With BEEF-vdW on rescaled rev-vdW-DF2 geometries, we obtain for the Mo(100) slab with a single F-for-Mo substitution at 4.6 Å depth (F relaxes off the site) (remark: the same calculation in rev-vdW-DF2 missed its lab check on pure metals) a F-for-Mo substitutional energy with μ(F) = E(HF, gas) − ½E(H2, gas) and μ(Mo) = E(solid Mo) per atom of 4.19 eV.

Calculations on As on Ga's site in zinc-blende GaAs (space group F-43m) (in its lowest form at each charge) with DD-r2SCAN yield an isotropic elastic dipole in charge state +2 with the Fermi level at the VBM (positive for lattice expansion) of 3.2 eV.

With r2SCAN+rVV10, we obtain for a slab model of the orthorhombic Pca21 HfO2 (101) surface (free-standing, 8 cation layers) (polar axis c, 1×2 cell, with 1 × (OH⁻ added on the positive face and H⁺ added on the negative face) per 73 Å² cell) (remark: not checked against measurements) an effective co-ordination number of cation layer 1, counting inwards from the face with positive bound polarisation charge of 5.3, an effective co-ordination number of cation layer 2, counting inwards from the face with positive bound polarisation charge of 6.4, an effective co-ordination number of cation layer 3, counting inwards from the face with positive bound polarisation charge of 6.7, an effective co-ordination number of cation layer 4, counting inwards from the face with positive bound polarisation charge of 6.7, an effective co-ordination number of cation layer 5, counting inwards from the face with positive bound polarisation charge of 6.7 and an effective co-ordination number of cation layer 6, counting inwards from the face with positive bound polarisation charge of 6.7.

With transition-state theory on RPBE//r2SCAN+rVV10, we obtain for the etch step (*Si)3Si• + CF3I(g) → (*Si)3SiI + CF3(g) (the dangling bond taking I from CF3I) on Si(111) with a monolayer of H (one on each outermost Si atom) (1.15 nm² cell) (remark: r2SCAN+rVV10 missed its lab check on barriers; a barrierless path may exist; semilocal DFT tends to lower or remove radicals' barriers) a log10 of the rate of passage through the TS in s⁻¹ per free site from the gas-phase reactant at 1 Torr and 25 °C of -9.3, a log10 of the rate of passage through the TS in s⁻¹ per free site from the gas-phase reactant at 1 Torr and 250 °C of -4.5 and a log10 of the rate of passage through the TS in s⁻¹ per free site from the gas-phase reactant at 1 Torr and 600 °C of -1.8.

Calculations on an In atom (bonded to 5 O; to 6 O without the defect; 2.46 Å from the defect) at an O vacancy holding two H (charge +2; as one H on metal and a hydroxyl; the missing O was bonded to 1 In, 1 Ga and 2 Zn; nearest metals Ga at 1.8 Å, Zn at 2.1 Å, In at 2.5 Å, Zn at 2.9 Å and Zn at 3.5 Å) in amorphous In-Ga-Zn oxide (In:Ga:Zn = 4:2:3) with r2SCAN (remark: not checked against measurements; a learned potential made the glass; without the cell's charged background, about 0.2 eV higher per unit of positive charge; with the core hole its sign may differ) yield an In 1s BE shift (initial state only) vs. mean In BE of the defect-free film of 0.09 eV and an initial-state indium 1s core-electron binding energy minus that of the same atom without the defect of 0.16 eV.

With r2SCAN, we obtain for a free-standing 0.68 nm thick (110) film of Ir (space group Fm-3m) (5 atomic layers, with 9.5 F atoms/nm² adsorbed in an ordered layer on the top face, 300 K, current along [001]) (remark: not checked against measurements; magnetic here, unlike the bulk, perhaps spuriously; functionals differ widely on its moments) a ballistic conductance per unit width for a Fermi level shift of -0.2 eV of 7.97 G₀/nm, a ballistic conductance per unit width for a Fermi level shift of -0.1 eV of 7.93 G₀/nm, a ballistic conductance per unit width for a Fermi level shift of +0.1 eV of 8.16 G₀/nm and a ballistic conductance per unit width for a Fermi level shift of +0.2 eV of 7.92 G₀/nm.

With RPBE//rev-vdW-DF2, we obtain for loss of one H atom from adsorbed AlH(CH3)I to the surface, forming Al(CH3)I* and H*, on Al-terminated Al3Ti(110) a reaction barrier measured from the adsorbed reactant of 0.36 eV and an apparent activation barrier, referenced to the gas-phase reactant of -0.85 eV.

With rev-vdW-DF2, we obtain for a stack of α-In2Se3-type In2S3 (fourfold side down), α-In2Se3-type In2S3 (fourfold side up) and α-In2Se3-type In2S3 (fourfold side down) (bottom to top) in AbBcA BaCcB CaAbC stacking (sites lettered from the bottom, anions in capitals) (remark: not checked against measurements) a lattice const. (fixed to the 1L value) of 3.891 Å, a per-interface interlayer cohesive energy of 16.19 meV/Å², a ΔV (top vacuum − bottom vacuum) of -1416.2 mV and an out-of-plane polarization P_2D (positive upward) of -12.539 pC/m.

With ωB97M-V//ωB97X-D3(BJ), we obtain for the gas-phase dissociation BMe(OEt)⁻ → B(OEt)⁻ (as loosely held pieces) + CH3 (remark: not checked against measurements) a reaction energy for dissociation at 0 K of 1.68 eV.

Calculations on the reaction [C2H3O2]* + MoOF4 → F* + [C2H3O2]MoOF3 at a full inhibitor layer of acetic acid (bound by AcOH + OH* → C2H3O2* + H2O; 3.4 per nm²) on amorphous SiO2 with 4.1 OH per nm² (1.45 nm² cell, gas at 10 Pa) with transition-state theory on r2SCAN+rVV10 (remark: not checked against measurements; from a constrained structure, not a true saddle; one patch of a glass that a learned potential made; the slab has a lower form; with estimated vibrations) yield an Ea(from adsorbed state, 400 °C) in the Arrhenius rate law of 0.67 eV, a log10 of the prefactor of the reaction from the adsorbed state in s⁻¹ at 400 °C of 13.2, a log10 of the rate constant from the adsorbed state in s⁻¹ at 400 °C of 8.3, a lg(k_rev/s⁻¹), T = 400 °C of 7.3 and a decadic logarithm of the reaction probability per incident molecule at 400 °C of -1.3.

Calculations on H abstraction from NH3* forming NH2* and H* on Ru(0001) functionalized with 2.5 acac per nm² (1.59 nm² cell, acac: acetylacetonate) with optB88-vdW//rev-vdW-DF2 (remark: the same calculation in rev-vdW-DF2 missed its lab check on clean surfaces' barriers; the barrier may be too high, as the path starts above the reactants' lowest state; the clean surface's cell may differ in width) yield a transition-state energy relative to that on the clean surface, both referenced to the gas phase of 0.22 eV.

Calculations on the aqueous cleavage of the Si-O bond of SiF3-OSi(OH)3 (a cluster model of SiO2) by OH⁻ (3 further explicit waters, etchant at 1 mol/L, associative path) with r2SCAN-D4/SMD//B3LYP-D4 (remark: this method missed its lab check) yield a free energy of the pre-reaction complex with respect to the isolated reactants at 25 °C of -28.8 kJ/mol, a ΔG for forming the first intermediate, an adduct, from the separate reactants at 25 °C of -87.9 kJ/mol, a free energy of the second transition state (formation of the Si–O bond) relative to the isolated reactants at 25 °C of -48.4 kJ/mol, a ΔG of the second intermediate vs. separated reactants (adduct, 25 °C) of -57.5 kJ/mol, a G(TS3) − G(separated reactants) at 25 °C for Si–O bond breaking with 3 H transfers of -29.7 kJ/mol and a Gibbs free energy of the product complex relative to the separated reactants at 25 °C of -80.1 kJ/mol.

Calculations on the reaction Ge2H5* → GeH* + GeH4(g) (elimination from an adsorbed fragment; the group's GeH3 leaves with one of its own H atoms) at two bonded surface atoms (Ge-Ge2H5 and Ge-H) on otherwise H-saturated Si(110) (1.25 nm² cell) with rev-vdW-DF2//r2SCAN+rVV10 (remark: not checked against measurements) yield a ΔE to the non-interacting products (reaction energy) of 1.32 eV.

Calculations on a surface F atom (bonded to 3 Zn; 1.9 Å below the surface's top heavy atom; one of 4 alike) of fluorinated wurtzite ZnO(10-10), with 11.9 F per nm² with r2SCAN on r2SCAN+rVV10 geometries (remark: the surface is metastable, as it has a lower form) yield a ground-state QTAIM charge of F of -0.78 e and a net Bader charge of the core-ionized fluorine atom, core-hole charge included of -0.05 e.

With r2SCAN+rVV10//rev-vdW-DF2, we obtain for Al–Cl scission in adsorbed Al(CH3CH(CH2)CH3)3Cl yielding surface-bound Al(CH3CH(CH2)CH3)3 and Cl fragments on Al/Rh-terminated RhAl(110) (remark: this method puts whole depositions too far uphill) a ΔrE for separately adsorbed species of -0.46 eV.

Calculations on an K atom adsorbed on free-standing graphene containing a divacancy with 4 N-for-C substitutions around its edge (at the transition state for passing through) with r2SCAN+rVV10 (remark: the spin state depends on the k-mesh) yield a m_Hirshfeld(K) of 0.01 Bohr magnetons and a total magnetisation of 1 Bohr magnetons.